the Σ83 (119)[1-10] symmetric tilt grain boundary in rock-salt TaC was studied in LAK + Landauer transport (remark: the same calculation in r2SCAN missed its lab check on pure metals' clean boundaries), where its area-normalized resistance equals 1.74 fΩ m², its R̄ equals 63.0 % and its areal Landauer conductance equals 0.3620 ×10¹⁵ S/m².

Within r2SCAN + Landauer transport, the Σ41 (540)[001] symmetric tilt grain boundary in fcc Au (remark: this method missed its lab check; may depend on the cell's size) is found to have an area-normalized resistance of 0.100 fΩ m², a R̄ of 8.26 % and an areal Landauer conductance of 0.8261 ×10¹⁵ S/m².

about 10 Å of melt-quenched W$_{2}$N sandwiched between fcc Rh(111) contacts (E$_{min}$ of 3 small samples, layers bottom to top, close-packed rows parallel, leads mutually aligned) was studied in r2SCAN + Landauer transport (remark: this method missed its lab check on sharp joins of pure metals; a learned potential made the glass; it has moments that may be an artifact), where its area-normalized resistance equals 2.75 fΩ m², its R̄ equals 85.9 % and its areal Landauer conductance equals 0.3121 ×10¹⁵ S/m².

Within r2SCAN + Landauer transport, the fcc Ir(111) / about 10 Å of melt-quenched Ti3SiN4 / fcc Ir(111) junction (mean of 3 small samples, listed from the bottom up, close-packed rows parallel, the two leads aligned) (remark: this method missed its lab check on sharp joins of pure metals; a learned potential made the glass; the film has at least partly crystallized) is found to have an area-normalized resistance of 17.8 fΩ m².

the asymmetric 61.9° grain boundary (1 -5 5)/(-7 -1 1) (Σ17) in bcc Ta was studied in PBEsol + Landauer transport (remark: the same calculation in r2SCAN missed its lab check; may depend on the cell's size; may not be converged), where its area-normalized resistance equals 0.711 fΩ m², its mean probability of electron backscattering into the (1 $\bar{5}$ 5) grain for incidence from that grain equals 55.3 %, its mean probability of electron backscattering into the ($\bar{7}$ $\bar{1}$ 1) grain for incidence from that grain equals 56.5 % and its areal Landauer conductance equals 0.7861 ×10¹⁵ S/m².